La3Au5Si2 (Pm) by DFT (r2SCAN) -> V/N 23.1 Å^3/atom
Ga1 N3 Zn3 (P-6m2, hexagonal) by DFT (r2SCAN) -> theoretical density 6.31 g/cm³, formation energy with respect to competing phases 41 meV/atom, crystal binding energy relative to isolated atoms 3.26 eV per atom, density of states at the Fermi level 0.03 per eV per atom